Simulation summary

formula  space group  system  functional  result
ordered Ga₀.₈Al₀.₂As  R3m, no. 160  V_Ga× defect (site 3 of 4), supercell size: 30 atoms, reference: pure elements  PBEsol  formation energy E_f 3.31 eV
monoclinic copper germanium sulfide(0 1 0)  Cc, no. 9  t_film = 17.0 Å  r2SCAN+D3(BJ)-ATM  EA 4.44 eV
ordered Cs₀.₅Rb₀.₅O(1 0 0)  Imm2, no. 44  t_film = 10.5 Å  SevenNet-0 (machine-learned potential)  surface energy γ 0.30 J/m^2
TaNb₂N₃(10-10)  R32, no. 155  t_film = 7.4 Å  PBE  E_vac − E_F 4.14 eV